r2SCAN+rVV10 run on TiO₂ (100) (P4₂/mnm) on a cubic GeTe (100) substrate finished: separation work = 0.293 J m-2, shortest nearest-neighbor distance across the interface = 2.00 Å, interface dipole potential step ΔV = 0.741 eV